Calculated properties

formula  space group  theory  remark  highest zone-center phonon frequency [cm-1]
K2WOF4  Cmcm  CHGNet 0.3.0 (machine-learned potential)  without LO-TO splitting  744